Calculated properties

With DFT-HSE06, we obtain for Si substituting for P (site 6 of 7) in Ga4Al4P7As in Cm (1 in 21) (remark: doubtful: the cell isn't fully relaxed) an energy of substitution of 2.93 eV.